Simulation summary

According to HSE06, substitutional lutetium on the strontium site (Lu$_\text{Sr}$) (7-fold site) in Pb$_2$HgSr$_4$ in R$\bar{3}$m, No. 166 (1 in 16) has a substitution energy E$_{sub}$ of 0.62 eV.